Calculations on HfMn2Sb2 [I4/mmm] with DFT-LDA yield a density of states within about 0.2 eV of the Fermi level of 0.876 states/eV per atom, a spin polarisation near the Fermi level of 1.29 % and a largest spin moment on one atom of 2.375 μB. Calculations on Co3Ni [I4/mmm] (+2% uniaxial strain along [110], other dimensions held) with r²SCAN yield a density of states within about 0.2 eV of the Fermi level of 0.800 states/eV per atom, a spin polarisation near the Fermi level of -66.67 %, a largest spin moment on one atom of 1.948 μB and a uniaxial stress, positive in tension of 7.259 GPa. With GGA-PBEsol, we obtain for InPt2Lu2 [P4/mbm, no. 127] (on the lattice of Y2Pt2In) (remark: doubtful) a density of states within about 0.2 eV of the Fermi level of 0.546 states/eV per atom. Calculations on Ti5WRu4 [P4/mmm] with DFT-LDA yield a density of states within about 0.2 eV of the Fermi level of 0.479 states/eV per atom. With r2SCAN+rVV10, we obtain for ScSrBa2O6 [Fm-3m, no. 225] (at 2 GPa) a density of states within about 0.2 eV of the Fermi level of 1.544 states/eV per atom. Calculations on WPt4Ag3 [I4/mmm] (on the lattice of WPt4Cu3) with r²SCAN yield a density of states within about 0.2 eV of the Fermi level of 0.462 states/eV per atom. Calculations on RuMo [Pm-3m, no. 221] with r²SCAN yield a density of states within about 0.2 eV of the Fermi level of 1.153 states/eV per atom, a mean Fermi velocity of 4.955 10⁵ m/s, a spin polarisation near the Fermi level of 28.81 % and a largest spin moment on one atom of 0.691 μB. Calculations on BiInS2 [R-3m, no. 166] with HSEsol yield a density of states within about 0.2 eV of the Fermi level of 0.119 states/eV per atom. Calculations on CuPtBa2Sb2 [P-6m2, no. 187] (+3% biaxial strain in the (0001) plane) with r²SCAN yield a density of states within about 0.2 eV of the Fermi level of 0.520 states/eV per atom, an energy relative to the unstrained cell of 23.28 meV/atom and a mean in-plane stress, positive in tension of 3.966 GPa. Calculations on CaCd [Pnma] with optPBE-vdW yield a density of states within about 0.2 eV of the Fermi level of 0.885 states/eV per atom. Calculations on Ta5Pd [C2/m] with HISS yield a density of states within about 0.2 eV of the Fermi level of 0.513 states/eV per atom. With HSE, we obtain for B20 PtAl [P213] a density of states within about 0.2 eV of the Fermi level of 0.155 states/eV per atom. Calculations on Ta4C3P [R-3m, no. 166] with r2SCAN+SOC yield a density of states within about 0.2 eV of the Fermi level of 0.361 states/eV per atom. Calculations on AlCo2Ta2 [P4/mbm, no. 127] with GGA-PBEsol yield a density of states within about 0.2 eV of the Fermi level of 0.615 states/eV per atom. With vdW-DF-C09, we obtain for MgTaO2 [C2/m] a density of states within about 0.2 eV of the Fermi level of 0.211 states/eV per atom and a mean Fermi velocity of 6.824 10⁵ m/s. Calculations on Ir2PtNiSi4 [Amm2] with OFR2 yield a density of states within about 0.2 eV of the Fermi level of 0.293 states/eV per atom.